Calculated properties

HSE06+D3(BJ) run on Ga2Se3S2 [Cm] finished: volume = 22.2 Å³ per atom
optPBE-vdW run on Cs₂O₃Pb [Cmc2₁, #36] finished: volume = 23.5 Å³ per atom